Computed values

With r2SCAN+rVV10, we obtain for Mg-site Nb in Mg3CdTe4 [P-43m] (chemically ordered alloy) a nearest-neighbor Nb-Te distance (charge state +3) of 2.66 Å, a Nb off-site displacement, q = +3 of 0.01 Å, a nearest-neighbor Nb-Te distance (charge state +2) of 2.72 Å, a Nb off-site displacement, q = +2 of 0.01 Å, a nearest-neighbor Nb-Te distance (charge state +1) of 2.78 Å and a Nb off-site displacement, q = +1 of 0.00 Å.